| formula | system | method | remark | log10(r_net / s⁻¹) per site at 150 °C, competing reactions neglected | log10(r_net / s⁻¹) per site at 250 °C, competing reactions neglected | log10(r_net / s⁻¹) per site at 350 °C, competing reactions neglected |
|---|---|---|---|---|---|---|
| amorphous Si3N4 with 4.3 NH2 and 4.3 NH per nm² | reaction N-H* + HfCp2Me2 → N-Hf(C5H5)2Me* + CH4 (HfCp2Me2 = bis(cyclopentadienyl)dimethylhafnium) at a full inhibitor layer of acetylacetone (enol) (bound by Hacac + NH2* → C5H7O2* + NH3; 3.4 per nm²), less one molecule per cell,, 1.16 nm² cell, gas at 10 Pa | transition-state theory on ωB97M-V//r2SCAN+rVV10 | not checked against measurements; its edge-sharing tetrahedra may be unusually reactive; one patch of a glass that a learned potential made; the slab has a lower form; with estimated vibrations | -24.3 | -20.3 | -17.5 |